DFT (PBEsol) gives a gallium atom occupying a tin lattice site in ordered Sr₀.₅Ca₀.₅Pd₂Sn (P-6m2, no. 187) (1 out of 8) a DOS within ~0.4 eV of EF of 0.482 states/eV per atom.
DFT (PBEsol) gives La3Cu2Al3 (P21/m) a DOS within ~0.4 eV of EF of 0.761 states/eV per atom.
BEEF-vdW predicts that a gallium atom occupying a boron lattice site (3-fold site) in ruthenium boride (Ru₂B₃) (P6₃/mmc, no. 194) (doped with 2.38% gallium) has a DOS within ~0.4 eV of EF of 0.213 states/eV per atom.
DFT (r2SCAN) gives a neutral missing oxygen atom in strontium tungsten oxide (SrW₄O₁₂) (Im-3m, no. 229) (34-site supercell) (remark: doubtful) a DOS within ~0.4 eV of EF of 0.226 states/eV per atom.
hybrid DFT (HSE06) gives a scandium atom occupying an aluminum lattice site (site 1 of 2) in D022 titanium trialuminide (I4/mmm, no. 139) (1 out of 27) a DOS within ~0.4 eV of EF of 0.389 states/eV per atom.
hybrid DFT (HSE06) gives Zr3TiN4 (C2/m) a DOS within ~0.4 eV of EF of 0.310 states/eV per atom.
DFT-LDA predicts that magnesium lanthanum bismuth oxide (Mg₂La₂Bi₂O) (I4/mmm, no. 139) has a DOS within ~0.4 eV of EF of 0.486 states/eV per atom.
rev-vdW-DF2 predicts that cubic Laves phase NbCr₂ has a DOS within ~0.4 eV of EF of 1.137 states/eV per atom.
BEEF-vdW gives a neutral niobium-on-zirconium antisite (site 2 of 2) in hafnium zirconium niobium nitride (Hf₂Zr₅NbN₈) (P2/m, no. 10) (32-site supercell) a DOS within ~0.4 eV of EF of 0.339 states/eV per atom.
DFT (PBEsol) gives EuMo6Se8 (R-3) a DOS within ~0.4 eV of EF of 0.787 states/eV per atom, a near-EF spin polarization of 48.80 % and a largest atomic spin magnetic moment of 6.678 Bohr magnetons.
DFT (r2SCAN) gives a neutral missing iridium atom in intermetallic LaIrAuAl₅ (Imm2, no. 44) (32-site supercell) a DOS within ~0.4 eV of EF of 0.317 states/eV per atom.
MGGAC predicts that indium monoselenide (Pmmn, no. 59) has a DOS within ~0.4 eV of EF of 0.108 states/eV per atom.
DFT (PBEsol) gives a neutral germanium-on-iridium antisite in rhodium iridium germanide (Rh₃IrGe₄) (Pm, no. 6) (32-site supercell) a DOS within ~0.4 eV of EF of 0.350 states/eV per atom.
GAM gives a neutral nickel-on-tellurium antisite (5-fold site) in nickel aluminum telluride (Ni₆AlTe₂) (Cm, no. 8) (36-site supercell) a DOS within ~0.4 eV of EF of 0.994 states/eV per atom, a near-EF spin polarization of -13.09 %, a net spin magnetisation per cell of 1.442 Bohr magnetons and a largest atomic spin magnetic moment of 0.784 Bohr magnetons.
DFT (r2SCAN) predicts that tantalum (P6₃/mmc, no. 194) has a DOS within ~0.4 eV of EF of 0.696 states/eV per atom.
r²SCAN+SOC predicts that Ta substituting for Ti (14-fold site) in Ti5MoBi2 (I4/mmm) (1 in 20) has a DOS within ~0.4 eV of EF of 0.842 states/eV per atom.
MVS gives CoAl2F9 (P-3m1) a DOS within ~0.4 eV of EF of 0.283 states/eV per atom, a near-EF spin polarization of -100 % and a largest atomic spin magnetic moment of 3.378 Bohr magnetons.
DFT (r2SCAN) gives intermetallic Y₅Ir₄In (P4/mmm, no. 123) a DOS within ~0.4 eV of EF of 0.444 states/eV per atom.
DFT (r2SCAN) gives Zr4Ir4Cu4Al3Ga (P-43m) a DOS within ~0.4 eV of EF of 0.585 states/eV per atom and a mixing enthalpy with respect to F-43m ZrIrCuAl and F-43m ZrIrCuGa of -0.935 meV per atom.
hybrid DFT (HSE06) predicts that La substituting for Ta in TaMoN (P4/nmm) (25% La) has a DOS within ~0.4 eV of EF of 0.244 states/eV per atom.
hybrid DFT (HSE06) predicts that intermetallic Nb₁₀Ga₃Sn₃ (P1, no. 1) has a DOS within ~0.4 eV of EF of 0.485 states/eV per atom.
DFT (r2SCAN) gives a neutral missing silicon atom (site 2 of 7) in ordered IrPt₃Ge₀.₅Si₃.₅ (Pm, no. 6) (32-site supercell) a DOS within ~0.4 eV of EF of 0.233 states/eV per atom.
DFT (r2SCAN) gives a neutral missing nitrogen atom (next to 3 Cr and 3 Nb) in niobium molybdenum chromium nitride (Nb₂MoCrN₄) (Pm, no. 6) (32-site supercell) a DOS within ~0.4 eV of EF of 0.324 states/eV per atom, a near-EF spin polarization of -1.86 %, a net spin magnetisation per cell of 0.236 Bohr magnetons and a largest atomic spin magnetic moment of 2.626 Bohr magnetons.
rVV10 gives Ta₂W₃S₅Se₅ (Cm, no. 8) a DOS within ~0.4 eV of EF of 0.278 states/eV per atom.
HISS predicts that a mercury atom occupying a zinc lattice site in intermetallic CaAu₂AgZn₂ (P-3m1, no. 164) (1 out of 12) has a DOS within ~0.4 eV of EF of 0.309 states/eV per atom.
HSEsol predicts that Ca2Pd3Au (R-3m) has a DOS within ~0.4 eV of EF of 0.313 states/eV per atom.
DFT (r2SCAN) gives UNi2P2 (I4/mmm) a DOS within ~0.4 eV of EF of 0.943 states/eV per atom, a near-EF spin polarization of 47.13 % and a largest atomic spin magnetic moment of 2.118 Bohr magnetons.
DFT (r2SCAN) predicts that a neutral missing arsenic atom (site 1 of 2) in Y₈GeAs₄S₃ (R-3m, no. 166) (32-site supercell) has a DOS within ~0.4 eV of EF of 0.286 states/eV per atom.
r²SCAN+SOC predicts that intermetallic RuCu₄Al₅ (Cm, no. 8) has a DOS within ~0.4 eV of EF of 0.305 states/eV per atom.
hybrid DFT (HSE06) gives a neutral missing titanium atom (8-fold site) in intermetallic Ti₃Bi (C2, no. 5) (32-site supercell) a DOS within ~0.4 eV of EF of 0.660 states/eV per atom.
DFT (r2SCAN) predicts that a lead atom occupying a tin lattice site (next to 3 Ni and 3 Pd) in intermetallic PdAuNiSn₂ (P3m1, no. 156) (1 out of 12) has a DOS within ~0.4 eV of EF of 0.357 states/eV per atom.
hybrid DFT (HSE06) gives Ba4Ag2Ga (R-3m) a DOS within ~0.4 eV of EF of 0.645 states/eV per atom.